Calculated properties

Formula	Space group	Case	Theory	θ_D from the mean sound velocity [K]	expt.
MnFePtCo	Pmmm	-	SevenNet-l3i5 (machine-learned potential)	355.5	-
RuBi2	No. 58	-	rev-vdW-DF2	245.0	-
Ge7C	Amm2	-	MACE-MPA-0 (machine-learned potential)	295.6	-
YIn2N3	No. 164	-	revPBE	464.5	-
B4 magnesia	-	using the ZnO cell parameters	PBEsol	609.8	unstrained MgO (periclase, Fm-3m): Debye temperature 942 K
SrMgSe2	R-3m	-	PBEsol+D3	306.6	-
L12 Ni3Fe	Pm-3m	-	LDA	535.7	Ni3Fe (phase not stated): Debye temperature 400 K (calorimetric, approximate value, specific heat)
Ru3Rh	P-6m2	-	r²SCAN	524.6	-